With DFT (PBEsol), we obtain for a neutral Si vacancy (site 2 of 3) in orthorhombic Pt4GeSi3 in No. 26 (32-atom cell, from the pure elements) a formation enthalpy of 1.4 eV.